DFT results

We ran r²SCAN + SOC on Ba6TeSe5 (C2/m) and found that its SOC-induced split-off energy of the valence band is 0.52 eV, its VB spin splitting is 0.00 meV, its spin-splitting coefficient αVB is 0.00 eV Å, its magnitude of the conduction-band spin splitting is 0.00 meV and its conduction-band spin-splitting constant α is 0.00 eV Å.
We ran r²SCAN + SOC on Ba2RuH6 (Fm-3m) and found that its SOC-induced split-off energy of the valence band is 0.094 eV, its VB spin splitting is 0.00 meV, its spin-splitting coefficient αVB is 0.00 eV Å, its magnitude of the conduction-band spin splitting is 0.00 meV and its conduction-band spin-splitting constant α is 0.00 eV Å.
When Zn2SnS4 (I-42m) is calculated with r²SCAN + SOC, the SOC-induced split-off energy of the valence band is 0.064 eV, the VB spin splitting is 0.00 meV, the spin-splitting coefficient αVB is 0.07 eV Å and the magnitude of the conduction-band spin splitting is 0.00 meV.
When LuSBr (Pmmn) is calculated with r²SCAN + SOC, the SOC-induced split-off energy of the valence band is 0.23 eV, the VB spin splitting is 0.00 meV, the spin-splitting coefficient αVB is 0.00 eV Å, the magnitude of the conduction-band spin splitting is 0.00 meV and the conduction-band spin-splitting constant α is 0.00 eV Å.
When CuAu-I ordered In0.5Ga0.5As is calculated with r²SCAN + SOC, the SOC-induced split-off energy of the valence band is 0.34 eV, the VB spin splitting is 0.00 meV, the magnitude of the conduction-band spin splitting is 0.00 meV and the conduction-band spin-splitting constant α is 0.07 eV Å.
We ran r²SCAN + SOC on ZnSe (R3m) and found that its SOC-induced split-off energy of the valence band is 0.37 eV, its VB spin splitting is 0.00 meV and its magnitude of the conduction-band spin splitting is 0.00 meV.
When NaLuSe2 (R-3m) is calculated with r²SCAN + SOC, the SOC-induced split-off energy of the valence band is 0.43 eV, the VB spin splitting is 0.00 meV, the spin-splitting coefficient αVB is 0.00 eV Å, the magnitude of the conduction-band spin splitting is 0.00 meV and the conduction-band spin-splitting constant α is 0.00 eV Å.
When Li2Sc2HfS6 (C2/m) is calculated with r²SCAN + SOC, the SOC-induced split-off energy of the valence band is 0.12 eV, the VB spin splitting is 0.00 meV, the spin-splitting coefficient αVB is 0.00 eV Å, the magnitude of the conduction-band spin splitting is 0.00 meV and the conduction-band spin-splitting constant α is 0.00 eV Å.
We ran r²SCAN + SOC on NaBaYWO6 (F-43m) and found that its SOC-induced split-off energy of the valence band is 0.017 eV, its VB spin splitting is 0.00 meV and its magnitude of the conduction-band spin splitting is 0.00 meV.
When HgInGaTe4 (I-4) is calculated with r²SCAN + SOC, the SOC-induced split-off energy of the valence band is 0.81 eV, the VB spin splitting is 0.00 meV, the spin-splitting coefficient αVB is 0.11 eV Å, the magnitude of the conduction-band spin splitting is 0.00 meV and the conduction-band spin-splitting constant α is 0.24 eV Å.
When MgGa2SnAs4 (I-42m) is calculated with r²SCAN + SOC, the SOC-induced split-off energy of the valence band is 0.32 eV, the VB spin splitting is 0.00 meV, the magnitude of the conduction-band spin splitting is 0.00 meV and the conduction-band spin-splitting constant α is 0.06 eV Å.
When Sr2BeZrS5 (Cmc21) is calculated with r²SCAN + SOC, the SOC-induced split-off energy of the valence band is 0.079 eV, the VB spin splitting is 18 meV, the spin-splitting coefficient αVB is 0.22 eV Å and the magnitude of the conduction-band spin splitting is 0.00 meV.
When CuIn5Te8 (P-42m) is calculated with r²SCAN + SOC, the SOC-induced split-off energy of the valence band is 0.44 eV, the VB spin splitting is 0.00 meV, the spin-splitting coefficient αVB is 0.17 eV Å, the magnitude of the conduction-band spin splitting is 0.00 meV and the conduction-band spin-splitting constant α is 0.11 eV Å.
We ran r²SCAN + SOC on Mg6Ge2Si (Immm) and found that its SOC-induced split-off energy of the valence band is 0.14 eV, its VB spin splitting is 0.00 meV, its spin-splitting coefficient αVB is 0.00 eV Å, its magnitude of the conduction-band spin splitting is 0.00 meV and its conduction-band spin-splitting constant α is 0.00 eV Å.
We ran r²SCAN + SOC on Ag3VTe4 (P-43m) and found that its SOC-induced split-off energy of the valence band is 0.29 eV, its VB spin splitting is 4 meV and its magnitude of the conduction-band spin splitting is 0.00 meV.
When ordered Zr0.5Ti0.5RhSb (Pm) is calculated with r²SCAN + SOC, the SOC-induced split-off energy of the valence band is 0.15 eV, the VB spin splitting is 0.00 meV and the magnitude of the conduction-band spin splitting is 0.00 meV.
We ran r²SCAN + SOC on Ag2MoO4 (Fd-3m) and found that its SOC-induced split-off energy of the valence band is 0.081 eV, its VB spin splitting is 0.00 meV, its spin-splitting coefficient αVB is 0.00 eV Å, its magnitude of the conduction-band spin splitting is 0.00 meV and its conduction-band spin-splitting constant α is 0.00 eV Å.
When chalcopyrite CuBSe2 is calculated with r²SCAN + SOC, the SOC-induced split-off energy of the valence band is 0.17 eV, the VB spin splitting is 30 meV, the spin-splitting coefficient αVB is 0.49 eV Å and the magnitude of the conduction-band spin splitting is 0.00 meV.
When Tl6CdCl8 (Fm-3m) is calculated with r²SCAN + SOC, the SOC-induced split-off energy of the valence band is 0.007 eV, the VB spin splitting is 0.00 meV, the spin-splitting coefficient αVB is 0.00 eV Å, the magnitude of the conduction-band spin splitting is 0.00 meV and the conduction-band spin-splitting constant α is 0.00 eV Å.
When BaLaMnH6 (F-43m) is calculated with r²SCAN + SOC, the SOC-induced split-off energy of the valence band is 0.020 eV, the VB spin splitting is 0.00 meV and the magnitude of the conduction-band spin splitting is 0.00 meV.
When Ca4P6N12S (I-43m) is calculated with r²SCAN + SOC, the SOC-induced split-off energy of the valence band is 0.007 eV, the VB spin splitting is 0.00 meV and the magnitude of the conduction-band spin splitting is 0.00 meV.
When NaLa3GeS7 (P63) is calculated with r²SCAN + SOC, the SOC-induced split-off energy of the valence band is 0.14 eV, the VB spin splitting is 0.00 meV, the spin-splitting coefficient αVB is 0.06 eV Å and the magnitude of the conduction-band spin splitting is 0.00 meV.
We ran r²SCAN + SOC on ordered Hg0.75Cd0.25S (I-42m) and found that its SOC-induced split-off energy of the valence band is 0.072 eV, its VB spin splitting is 0.00 meV and its magnitude of the conduction-band spin splitting is 0.00 meV.
When ordered CdSn0.5Si0.5P2 (I-4) is calculated with r²SCAN + SOC, the SOC-induced split-off energy of the valence band is 0.077 eV, the VB spin splitting is 0.00 meV and the magnitude of the conduction-band spin splitting is 0.00 meV.